Simulation summary

With rev-vdW-DF2 with HSE06 band edges, we obtain for the point defect S$_{\mathrm{P}}$ in InAlP$_{2}$ (P$\bar{4}$m2) (chemical potentials referenced to the elemental phases) (remark: not checked against measurements) a formation energy with Fermi level in mid gap of -0.46 eV and a most stable charge with Fermi level in mid gap of 1 e. With r2SCAN+rVV10 with HSE06 band edges, we obtain for interstitial Ti in cristobalite-like GeSe2 (I-42d) (with the pure elements as reservoirs) (remark: a lower state may be missing; not checked against measurements) a formation energy with Fermi level in mid gap of -0.34 eV and a most stable charge with Fermi level in mid gap of 1 e.